| Compound | Symmetry | Case | Functional | Remark | Result |
|---|---|---|---|---|---|
| SbGaSe2Te | Pm | - | MACE-MPA-0 (machine-learned potential) | doubtful: it includes the strain energy of another functional's geometry | formation energy per atom -0.25 eV per atom |
| PbSiC2 | P-4m2 | - | DFT (PBE) | - | calculated VBM–CBM gap 1.14 eV |
| orthorhombic chromium monoboride (0 0 1) | - | film 8.7 angstroms in thickness | DFT (PBEsol) | doubtful: differences from other cells or methods may come from unequal k-meshes, smearings or other settings | maximum atom-resolved spin moment 1.017 Bohr magnetons |
| CaGeHgSb2 | P-6m2 | Na_Ca defect, 1/6 substitution | r2SCAN meta-GGA | - | substitutional energy 1.08 eV |
| pyrite-type iridium oxide (1 1 0) | - | film 8.6 angstroms in thickness | MACE-MPA-0 (machine-learned potential) | - | surface energy 1.83 J m⁻² |
| FeAl | Pm-3m | (110) surface, 10.1 Å film | MS2 | - | work function 4.60 eV |
| Al6CuPt2 (1 0 0) | I4/mmm | film 8.3 angstroms in thickness | r2SCAN meta-GGA | - | DOS within ~0.2 eV of E_F 0.421 states/eV per atom |
| Al3C6Hf2Nb | C2 | - | DFT (PBEsol) | - | DOS within ~0.4 eV of E_F 0.409 states/eV per atom |
| AgIn2Sn | P4/mmm | - | DFT (PBE) | - | DOS within ~0.2 eV of E_F 0.441 states/eV per atom |
| ordered GaP0.75As0.25 | R-3m | Se_As defect, 1/4 substitution | MACE-MPA-0 (machine-learned potential) | - | substitutional energy -0.13 eV |
| GaIn2N4Y (0 1 0) | Cm | film 8.9 angstroms in thickness | DFT (PBE) | - | surface energy 1.06 J m⁻² |
| Co2Si2Th | I4/mmm | - | DFT (PBEsol) | - | formation energy per atom -0.86 eV per atom |
| HfTa2C3 | P-3m1 | - | DFT-LDA | - | DOS within ~0.4 eV of E_F 0.274 states/eV per atom |
| ordered W0.5Mo0.5Se1.5S0.5 | P3m1 | - | MACE-MPA-0+D3(BJ) (machine-learned potential) | - | average volume per atom 19.8 Å3/atom |
| WS2 (tungsten disulfide) | - | Cl_S defect in a sheet, in-plane biaxial strain ε = -2%, substitution fraction 1/24 | revPBE | doubtful | work function 3.85 eV |
| Al2NP (11-20) | P3m1 | film 3.5 angstroms in thickness | PBEsol+D3 | - | EA 2.97 eV |